Calculated properties

Formula	Space group	System	Method	Remark	Result
3R-MoS2	R3m	Hf on Mo's site	DD-RSH-CAM	-	distance from the Hf atom to its nearest neighbour, S (charge -1) 2.49 Å; displacement of the Hf atom from the lattice site (charge -1) 0.01 Å; distance from the Hf atom to its nearest neighbour, S (charge -2) 2.49 Å; displacement of the Hf atom from the lattice site (charge -2) 0.00 Å
Hf_W–H_ad complex in free-standing monolayer 2H-WS2	-	-	HSE06 hybrid DFT	the same atoms are lower as another defect; such sites, shapes and spins missed their lab check	distance from the Hf atom to its nearest neighbour, S (charge -1) 2.49 Å; Bader charge of the Hf atom (charge -1) 1.93 e; distance from the H atom to its nearest neighbour, S (charge -1) 1.35 Å; height of the H atom above the sheet's outer atomic plane (charge -1) 1.22 Å; Bader charge of the H atom (charge -1) 0.06 e